Simulation summary

We ran PBEsol on calcium nitride chloride (Ca2NCl) in R-3m ([1-100]–[11-20] shear strain: +1.5%) and found that its total energy per atom referenced to zero strain is 0.629 meV/atom and its shear component of the stress tensor is 0.725 GPa.